Simulation summary

- Ir(111), with a quarter layer of O in fcc hollows (2×2), N atom (in C4H11NSi; bonded to 2 C and Si, and to Ir of the surface) of reacted SiH3(NEt2) (split into C4H11NSi (on Ir and O), OH (with O from the slab, with no bond to the surface) and H (on Ir)), coverage 0.98 per nm²: RPBE ΔSCF on r²SCAN+rVV10 geometries (remark: not checked against measurements; other products may be lower) core-level N 1s binding-energy shift (relative to N bonded to 2 C and Si in gaseous SiH3(NEt2), after adding the adsorbate-free surface's work function) 0.01 eV
- clean (-111)-oriented monoclinic HfO2 surface, N atom (in C2H6N; bonded to 2 C, and to Hf of the surface) of the adsorbed product of the step Sn(NMe2)4 → Sn(NMe2)3* + NMe2*, coverage = 0.76/nm2: PBEsol ΔSCF on r²SCAN+rVV10 geometries (remark: not checked against measurements; the product may have lower forms) ΔBE(N 1s) relative to N bound to 2 C and Sn in TDMASn vapor -1.21 eV
- (101) surface of α-cristobalite SiO2 with a single-silanol density of 4.9 nm⁻², N atom (in C4H13N2O3Si; bonded to 2 C and Si; one of 2 alike) of the adsorbed product of the step O-SiH(NMe2)2* + O3 → O-SiH(NMe2)(NMeCH2-OOOH)* (earlier: SiH(NMe2)3 binds at O-H and loses NMe2 as HNMe2), coverage = 0.61/nm2: r²SCAN ΔSCF on r²SCAN+rVV10 geometries (remark: not checked against measurements; the product may have lower forms) N 1s BE shift relative to N coordinated to 2 C and one Si in tris(dimethylamino)silane (TDMAS) vapor 0.88 eV, initial-state contribution to the N 1s core-level shift relative to N bonded to 2 C and Si in gas-phase SiH(NMe2)3 1.51 eV, ΔEFS(N 1s) relative to N bonded to 2 C and Si in gaseous SiH(NMe2)3 -0.63 eV
- pseudomorphic Al0.25Ga0.75N layer on a GaN(0001) substrate, N atom (bonded to 1 H at 1.01 Å and 3 Ga at 1.95 Å; bonded to the added H; 6.3 Å into the Al0.25Ga0.75N from the interface at the Ga face (0001) of GaN) at interstitial H (charge +1; 5.3 Å into the Al0.25Ga0.75N from the interface at the Ga face (0001) of GaN) in a stack: r²SCAN ΔSCF on HSE06 geometries (remark: atoms' shifts narrowly missed their lab check; one small model of the interface; the alloy is an ordered stand-in; includes this model's interface dipole) N 1s core-level shift (CLS) from the mean binding energy inside the GaN in the absence of the defect 1.18 eV
- bare Mo(110), N atom (bonded to 2 C and Hf, and to Mo of the surface; one of 3 alike) of intact adsorbed Hf(NEtMe)4, coverage 0.65 per nm²: PBEsol ΔSCF on r²SCAN+rVV10 geometries (remark: not checked against measurements) core-level N 1s binding-energy shift (relative to N bonded to 2 C and Hf in gaseous Hf(NEtMe)4, after adding the adsorbate-free surface's work function) 0.61 eV
- gallium nitride, defect pair of a lithium atom occupying a gallium lattice site and an indium atom occupying a gallium lattice site (LiGa–InGa), charge -2, atom: N with 2 Ga at 1.87 Å, 1 Li at 2.00 Å and 1 In at 2.06 Å, 2.0 Å from the defect: r²SCAN ΔSCF (remark: such values missed their lab check) N 1s XPS chemical shift relative to the defect-free host -1.91 eV, initial-state term of ΔEB(N 1s) (defective minus perfect crystal) -1.91 eV, core-hole screening component of the nitrogen 1s XPS chemical shift vs. the defect-free crystal 0.00 eV
- bare 4H-SiC(11-20), N atom (bonded to 2 H and C, and to Si of the surface) of intact adsorbed aniline, coverage 0.93 per nm²: HSE06 ΔSCF on r²SCAN+rVV10 geometries (remark: not checked against measurements) N 1s core-level shift with respect to N bound to 2 H and C in gaseous aniline 0.51 eV
- clean Cu2O(111) surface, N atom (in C8H21N2Si; bonded to H, C and Si; donating an H bond to O) of reacted SiH2(NHtBu)2 (split into C8H21N2Si (on Cu and O) and OH (with O from the slab, with no bond to the surface)), coverage = 0.81/nm2: HSE06 ΔSCF on r²SCAN+rVV10 geometries (remark: not checked against measurements; another termination may be more stable; the surface is metastable, as it has a lower form; includes a rearrangement of the slab; other products may be lower) core-level N 1s binding-energy shift (relative to N bonded to H, C and Si in gaseous SiH2(NHtBu)2) 0.10 eV
- clean Cu(111) surface, N atom (in C2H5N; bonded to 2 C, and to Cu of the surface) of the adsorbed product of the step NMe2* → MeN=CH2* + H* (earlier: NMe2 is adsorbed alone), coverage = 1.14/nm2: r²SCAN ΔSCF on r²SCAN+rVV10 geometries (remark: not checked against measurements; the product may have lower forms) core-level N 1s binding-energy shift (relative to N bonded to H and 2 C in gaseous HNMe2, after adding the adsorbate-free surface's work function) -0.91 eV, initial-state part of the N 1s shift (relative to N bonded to H and 2 C in gaseous HNMe2, after adding the adsorbate-free surface's work function) 3.05 eV, final-state (screening) part of the N 1s shift (relative to N bonded to H and 2 C in gaseous HNMe2, after adding the adsorbate-free surface's work function) -3.96 eV
- Si0.5Ge0.5(100), with OH on each dimer's Si and H on its Ge, on alternate sides of the row, N atom (in F2N; bonded to 2 F, and to Ge of the surface) of reacted NF3 (split into F2N (on Ge) and F (on Si)), coverage 0.82 per nm²: PBEsol ΔSCF on r²SCAN+rVV10 geometries (remark: not checked against measurements; one random arrangement of the alloy; other products may be lower; less sure, as electrons probably drifted into a level that the hole pulls down) N 1s BE shift from N with 3 bonded F neighbors in NF3 vapor -7.86 eV
- Si3N4 on polar-face GaN, N atom (bonded to 3 Ga at 1.87 to 1.88 Å; 3.6 Å from the defect's centre; 0.8 Å into the GaN from the interface at the N face (000-1) of GaN) at a Si dangling bond (backed by three N) (charge 0; spin moment 1 μB; 1.0 Å into the amorphous Si3N4 from the interface at the N face (000-1) of GaN) in a stack: PBEsol ΔSCF on HSE06 geometries (remark: atoms' shifts narrowly missed their lab check; one small model of the interface; the mean of any spin-split line) N 1s core-level shift relative to the same atom in the defect-free structure 0.00 eV
- bare (010) β-Ga2O3, N atom (bonded to 2 C and Hf) of intact adsorbed Hf(NMe2)4, coverage = 0.73/nm2: r²SCAN ΔSCF on r²SCAN+rVV10 geometries (remark: not checked against measurements; the surface is metastable, as it has a lower form; partly dissociated, with a bond stretched by over 18%; a bond of the surface opens) ΔEB(N 1s) vs. N bonded to 2 C and 1 Hf in Hf(NMe2)4(g) 0.66 eV, initial-state contribution to the N 1s core-level shift relative to N bonded to 2 C and Hf in gas-phase Hf(NMe2)4 1.60 eV, electronic relaxation contribution to the nitrogen 1s core-electron binding energy shift relative to N bound to 2 C and Hf in gas-phase Hf[N(CH3)2]4 -0.94 eV